monoclinic ScSb₅Se₃Te₆ (Cm), nanosheet, 1 layer by rVV10 → energy of formation -0.30 eV per atom
trigonal BaVAsO₆ (P312), neutral Vac_O, 27-atom cell by DD-r²SCANH → calculated gap between filled and empty levels 3.028 eV, net spin moment of the cell 2 μB, largest spin moment on one atom 0.861 μB